1. Al2MoTi [Imm2]: MACE-MPA-0 (machine-learned potential) minimum optical phonon frequency ω_min at the Γ point (imaginary modes negative) 123.4 1/cm
2. BaAg2Se2 [P-3m1], on the lattice of SrAg2Se2: HSE06 calculated band gap 1.7 eV
3. F3Li2Rb [Immm]: AFQMC atomisation energy per atom 4.221 eV atom⁻¹
4. Nb2FePtSn2 [I-42d]: PET-OMat-S (machine-learned potential) (remark: without LO-TO splitting) highest-frequency Γ mode without LO–TO splitting 264 1/cm
5. B1 MgSe: r2SCAN volume per atom 20 Å³/atom
6. Cu2S2Se2SiZn [C2]: HSE06 E_form -0.6 eV atom⁻¹
7. Al3As2Ga2P3 [R3m]: r2SCAN electron band mass 0.35 mₑ
8. Mg6ZnCd3 [Cm]: HSEsol density of states N(E) averaged over approximately E_F ± 0.4 eV 0.273 states/eV per atom
9. BrCl3Li4 [Pm-3m]: BEEF-vdW calculated band gap 6.1 eV
10. PtNiAl2 [Fm-3m]: SevenNet-0 (machine-learned potential) volume per atom 13 Å³/atom
11. Ag2Te [P6_3/mmc]: HSEsol calculated band gap 0.0 eV [experiment: Ag2Te (P21/c): band gap = 0.06 eV]
12. Ge4S2SeTe [P4mm]: r2SCAN crystal density 5.067 g cm⁻³, average nearest-neighbor distance 2.522 angstrom, unit-cell parameter a 4.001 angstrom, c-axis lattice parameter 11.49 angstrom, Ge-site bond length averaged over the 6 nearest neighbours 2.860 angstrom